| Formula | System | Theory | d_min(Mg-Ni) [Å] | d_min(Mg-Al) [Å] | Segregation-induced normal expansion of the grain boundary, relative to the undecorated boundary [Å] |
|---|---|---|---|---|---|
| Mg-on-Ni substitutional defect at a CsCl-type NiAl Σ5 (310)[001] symmetric tilt CSL boundary | 1.29 solute atoms per nm² | DFT (r2SCAN) | 2.32 | 2.68 | 0.07 |